Calculated properties

[HSE06 ΔSCF] interface model of orthorhombic Hf0.5Zr0.5O2(100) on a-SiO2, O atom (bonded to 2 Hf at 2.07 to 2.39 Å and 2 Zr at 2.21 to 2.26 Å; 2.3 Å from the defect's centre; 5.4 Å into the orthorhombic Hf0.5Zr0.5O2 from the interface) at an O vacancy (charge +2; 4.5 Å into the orthorhombic Hf0.5Zr0.5O2 from the interface) in a stack (remark: atoms' shifts narrowly missed their lab check; one small model of the interface; the alloy is an ordered stand-in): XPS binding-energy shift of O 1s from the same atom's defect-free value = 0.49 eV
[DD-PBE0 on HSE06 geometries] cubic Y2O3 (space group Ia-3), substitutional silicon on the yttrium site (Si_Y), charge 0, spin 1/2, on the Y site with 6 O at a mean 2.28 Å, about C1 symmetry, nucleus: O with 1 Si at 1.66 Å and 3 Y at 2.52 to 2.75 Å, 2.65 Å from the atom with the most spin (remark: this charge is never the stable one): isotropic part of the ¹⁷O hyperfine tensor = -36.9 MHz, ¹⁷O anisotropic HFCC A_aniso (A∥ = A_iso + 2A_aniso) = -1.88 MHz, ¹⁷O C_Q = -4.14 MHz, Voronoi atomic spin population ρ = 0.053 electrons
[r²SCAN+rVV10] bare Ge(100), with buckled dimers (p(2×2)), reaction N2H4 → NHNH2* + H* (dissociative adsorption), 1.28 nm² cell (remark: this method missed its lab check on barriers): activation barrier relative to the adsorbed state = 1.22 eV, transition-state energy relative to the separated reactants = -0.22 eV, activation energy of the reverse reaction = 0.82 eV
[r²SCAN+rVV10] polar orthorhombic (Pca21) HfO2 with Gd on 6.25% of the cation sites and compensating vacancies on 1.56% of the O sites, (111) film, equibiaxial strain -3%, one SQS realization, cell contents Hf30Gd2O63: ⟨δ_polar⟩ of the anions from fluorite sites = 0.284 Å
[HSE06] β-Si3N4 (space group P6_3/m), carbon-titanium pair (C_Si–Ti_Si), charge +1, spin 1/2, about C1 symmetry, nucleus: Si with 4 N at 1.72 to 1.73 Å, 1.72 Å from the atom with the most spin, the lower in isotropic coupling's size of 2 such (remark: the isotropic part lacks core polarization): ²⁹Si Fermi contact term = 30.5 MHz, ²⁹Si anisotropic hyperfine parameter b (with A∥ = a + 2b) = 0.69 MHz
[r²SCAN+rVV10 with HSE06 band edges] wurtzite CdSe (space group P63mc), interstitial Li (remark: a lower state may be missing): highest stable defect charge state = 1 e, lowest stable charge state = 0.00 e
[r²SCAN-D4/SMD//B3LYP-D4] hydrolysis of the Si–H bond of the silicon cluster model Si(SiH3)3-H in water, microsolvated by 6 additional waters, in pure water, direct adduct-free channel (remark: this method missed its lab check): Gibbs free energy of the reactant complex relative to the separated reactants at 25 °C = 21.7 kJ mol⁻¹, transition-state Gibbs energy with respect to the separated reactants at 25 °C (Si-O bond forming, Si-H bond breaking, 4 hydrogen transfers) = 127.9 kJ mol⁻¹, ΔG_PC relative to isolated reactants (T = 25 °C) = -20.3 kJ mol⁻¹
[HSE06] Co on W's site beside an adatom of H in free-standing monolayer 2H-WSe2 (remark: a hybrid suits the metal reservoir poorly; a lower bound, as the guest's own compounds aren't counted; not checked against measurements): defect formation energy (DFE) at q = 0, W-rich, with Co relative to hcp Co and H relative to H2 gas = 3.38 eV, defect formation energy (DFE) at q = 0, Se-rich, with Co relative to hcp Co and H relative to H2 gas = 1.44 eV
[r²SCAN+rVV10 on rescaled rev-vdW-DF2 geometries] Hf substituted for a single top-layer Ti atom at the Si/Ti-terminated (131) face of C54-structured TiSi2, axes chosen so that a < b < c (remark: the same calculation in rev-vdW-DF2 missed its lab check on pure metals): Hf-for-Ti substitution energy vs. solid hafnium and titanium = 0.15 eV, ΔE_seg (this site minus the equivalent site at 4.6 Å depth) = -0.20 eV
[RPBE ΔSCF on r²SCAN+rVV10 geometries] clean Co(0001), O atom (bonded to C) of intact adsorbed CO, areal coverage of 1.19 per square nanometer: O 1s BE (vs. E_F, one-point calibration to experiment) = 530.69 eV
[rev-vdW-DF2] atomic S on the Al-terminated NiAl(100) surface, 1.5 S atoms/nm², most stable site: lowest of the three S normal-mode frequencies in a rigid host = 72 1/cm, S local vibrational mode (LVM) frequency, middle of three, host frozen = 73 1/cm, highest of the three vibrational frequencies of S (host atoms fixed) = 248 1/cm
[HSE06] alpha-Al2O3, ruthenium at an interstitial site (Ru_i), charge +3, spin 1/2, about C1 symmetry, nucleus: O with 3 Al at 1.86 to 2.11 Å and 1 Ru at 1.93 Å, 1.93 Å from the atom with the most spin: PAW-sphere p spin population of the atom = 0.041 electrons
[r²SCAN with semicore states] a-In–Ga–Zn–O with cation ratio In:Ga:Zn = 3:1:1, Zn atom (bonded to 4 O at 1.84 to 2.01 Å), defect-free quenched configuration #8 (remark: such values missed their lab check; a learned potential made the glass; the sign means little, as η is near 1): nuclear quadrupole coupling constant C_Q of ⁶⁷Zn = 20.2 MHz
[ωB97M-V//r²SCAN+rVV10] ZrCl4 adsorbate on the (110) face of fluorinated rutile GeO2, 5.6 terminal F/nm² and 5.6 bridging F/nm², molecular adsorbate, areal density 0.93 nm⁻² (remark: not checked against measurements; depends on the slab's thickness): electronic adsorption energy ΔE_ads, exothermic negative = -0.63 eV
[PBEsol on r²SCAN geometries] Ta4N3 (space group I4/mmm), Cr_i migration, NaCl-derived structure with ordered structural vacancies (remark: not checked against measurements; a lower path may be missing): barrier to long-range 3D migration = 2.63 eV, solution energy at the highest saddle point, relative to bulk Cr = 8.42 eV
[r²SCAN+rVV10] alpha-MoO3 (space group Pnma), substitutional boron on the molybdenum site (B_Mo): nearest-neighbor B-O distance (charge state -3) = 1.24 Å, displacement of B from the lattice site in charge state -3 = 1.12 Å
[PBEsol ΔSCF on r²SCAN+rVV10 geometries] clean wurtzite ZnO(10-10), O atom (in CH3O; bonded to C, and to 2 Zn of the surface) of the adsorbed product of the step MeOH → OMe* + H* (MeOH dissociates at a bond to H), areal coverage of 0.75 per square nanometer (remark: not checked against measurements; the product may have lower forms): O 1s core-level shift relative to O bonded to H and C in gas-phase methanol = -3.00 eV
[r²SCAN+rVV10] Zn/Mo co-substituted Pca2₁ ZrO2 (Zn on 3.12% of cation sites, Mo on 3.12% of cation sites), zero pressure, single Zr30ZnMoO64 SQS realization, uniform (no nucleation or domain walls) switching through the tetragonal phase: average displacement of the anions with respect to the cations = 0.560 Å, mean effective charge of an anion over its switching displacement = -1.98 e
[LAK on r²SCAN+rVV10 geometries] 2H-stacked WSe2 (P63/mmc) in which phosphorus substitutes for 1% of the selenium atoms (impurity density 3.2×10²⁰ cm⁻³), layered bulk crystal, periodic neutral dopants, pristine r2SCAN+rVV10 cell, no SOC (remark: not checked against measurements; the sampled k-points may miss some valleys): height of the valence-band maximum (VBM) above the Fermi energy = 0.167 eV, height of the conduction-band minimum (CBM) above the Fermi energy = 1.318 eV
[PBEsol] N-substituted o-ZrO2 (Pca2₁, polar) with N on 3.12% of anion sites and compensating vacancies on 1.56% of O sites, (111) film at -2% biaxial strain, Zr32O61N2 cell, lowest unconstrained path found for polarization reversal in 32 formula units (remark: not checked against measurements): energy barrier to polarisation reversal, ΔE_b = 23.0 meV per formula unit
[rev-vdW-DF2] clean Au(111), ordered monolayer of the phosphonic acid C11H25O4P (R-PO(OH)2 → RPO3H* + ½ H2, R = 11-hydroxyundecyl), 3.43 molecules/nm², 1 per cell (remark: this kind of calculation missed its lab check; such tilts were far too large; without the herringbone reconstruction): inclination of the molecular tails to the surface normal = 53 °
[HSE06 on r²SCAN geometries] a-In–Ga–Zn–O with cation ratio In:Ga:Zn = 3:2:1, Zn atom (bonded to 4 O; 2.64 Å from the defect) at interstitial H (charge -1; as a hydroxyl; nearest metals Ga at 2.5 Å, In at 2.6 Å, Zn at 2.6 Å, Zn at 3.0 Å and In at 3.1 Å) (remark: such values missed their lab check; a learned potential made the glass; it may ionize in a larger cell; metals trap two of the electrons, and in HSE06 such forms are almost never as stable as charge +1; includes a lasting rearrangement of the glass): nuclear quadrupole coupling constant C_Q of ⁶⁷Zn = 27.4 MHz
[PBEsol on r²SCAN geometries] VN (space group P-6m2), Fe migration by the vacancy mechanism, on V's site, paired with a vacancy of V (remark: not checked against measurements; activation energies built on it missed their lab check): E_m in the (001) plane = 2.42 eV, E_m (3D), upper bound = 2.82 eV, peak energy of the highest impurity–vacancy exchange step, measured from the most strongly bound impurity–vacancy pair = 2.18 eV
[r²SCAN+rVV10//rev-vdW-DF2] CH2C(C)CH adsorbed on Al/Cu-terminated θ-CuAl2 (101) slab (remark: the same calculation in rev-vdW-DF2 missed its lab check): reaction energy of formation from gaseous CH4 and gaseous H2 = 5.74 eV
[RPBE on r²SCAN geometries] Au on Zr's site in amorphous Ru50Zr50, mean over sites (remark: not checked against measurements; a learned potential made the glass; some hops end in hardly any well; only 1 site gave a value; sites were chosen for an easy hop of the host's atom): migration barrier into a neighboring Zr vacancy = 0.46 eV
[DLPNO-CCSD(T)/CBS//B3LYP-D4 plus ωB97M-V/SMD solvation] H2O2/HF(aq) oxidation of SiH3-H (Si-H bond), +3 explicit H2O, [etchant] = 1 mol/L, preassociated, alternative to the lowest path, stepwise oxidation (remark: this method missed its lab check): ΔG‡(25 °C, largest rise from reactants or any earlier minimum) = 142.2 kJ mol⁻¹
[PBEsol ΔSCF on r²SCAN+rVV10 geometries] O-covered Ir(111) (0.25 ML, fcc sites, 2×2), C atom (bonded to H and 2 C, and to O of the surface) of intact adsorbed CpH, areal coverage of 0.98 per square nanometer (remark: its lab check passed, but had no case like this; a bond of the surface opens): C 1s BE (vs. E_F, one-point calibration to experiment) = 285.42 eV
[PBEsol on HSE06 geometries] wurtzite GaN, substitutional cadmium on the gallium site (Cd_Ga), spin-1/2 center with charge 0, near-Cs symmetry: summed spin population Σρ(Cd) = 0.03 electrons, summed spin population Σρ(Ga) = 0.01 electrons, summed spin population Σρ(N) = 0.96 electrons
[HSE06 on r²SCAN geometries] a-In–Ga–Zn–O with cation ratio In:Ga:Zn = 5:1:3, O atom (bonded to 1 In, 1 Ga and 2 Zn; 3.17 Å from the defect) at an O vacancy holding one H (charge -1; as H on metal; the missing O was bonded to 2 In and 2 Zn; nearest metals Zn at 1.7 Å, Zn at 2.0 Å, In at 2.3 Å, In at 2.4 Å and Ga at 3.5 Å) (remark: such values missed their lab check; a learned potential made the glass; it may ionize in a larger cell; metals trap two of the electrons, and in HSE06 such forms are almost never as stable as charge +1): ¹⁷O quadrupolar coupling constant C_Q = -2.36 MHz
[r²SCAN+rVV10] (-111) facet of monoclinic ZrO2 hydroxylated to 4.5 bridging OH sites per nm², band of the Hf-O stretch of OH bonded to Hf and Zr (mixed with the bend of OH bonded to Hf and Zr; Hf-O stretch of O bonded to Hf and two Zr; one mode per cell) at the reacting site after the step O-H* + HfCl4 → O-HfCl3* + HCl, cell area 1.3 nm² (remark: such values missed their lab check in r2SCAN+rVV10; the product may have lower forms; less sure, as it couples to atoms that were held): harmonic frequency = 597 1/cm
[HSE06] BN (space group F-43m), C on N's site next to C on N's site, charge -1, spin 1/2, about C2v symmetry, nucleus: N with 4 B at 1.56 to 1.59 Å, 2.58 Å from the atom with the most spin, mean of 2 alike: principal component of A(¹⁴N) with the smallest absolute value = 4.97 MHz, ¹⁴N principal hyperfine coupling constant (middle by magnitude) = 5.02 MHz, principal ¹⁴N hyperfine coupling constant of largest magnitude = 11.4 MHz, core spin-polarisation contribution to the ¹⁴N Fermi contact term = -1.90 MHz
[LAK on r²SCAN geometries] a-In–Ga–Zn–O with cation ratio In:Ga:Zn = 2:3:1, O atom (bonded to 1 Ga and 2 Zn; 3.37 Å from the defect) at an O vacancy holding two H (charge 0; as two H on metals; the missing O was bonded to 2 In and 1 Ga; nearest metals Ga at 1.8 Å, In at 2.1 Å, In at 2.5 Å, Ga at 3.0 Å and Zn at 3.0 Å) (remark: such values missed their lab check; a learned potential made the glass): ¹⁷O quadrupolar coupling constant C_Q = 4.15 MHz